With r2SCAN, we obtain for Y4PdGa3 (Pmm2) a nearest neighbours (Ga–Ga) of 2.63 Å, a nearest neighbours (Pd–Ga) of 2.71 Å, a nearest neighbours (Y–Ga) of 3.00 Å and a nearest neighbours (Y–Pd) of 3.01 Å.